Formula, Symmetry, System, Method, Result
V2AlC, P63/mmc, "Pt migration by the vacancy mechanism, on Al's site, paired with a vacancy of Al", r2SCAN, magnetic moment of Pt (in the lowest state) 0 μB; relaxation volume (in the lowest state) 0.9 Å³; shortest Pt-V distance (in the lowest state) 2.72 Å; shortest Pt-Al distance (in the lowest state) 2.73 Å
Mo3Al, Pm-3n, "Pt diffusion via vacancies, occupying the Mo lattice site, associated with a missing Mo atom", r2SCAN, magnetic moment of Pt (at the transition state) 0 μB; relaxation volume (at the transition state) -0.3 Å³; shortest Pt-Mo distance (at the transition state) 2.57 Å; shortest Pt-Al distance (at the transition state) 2.59 Å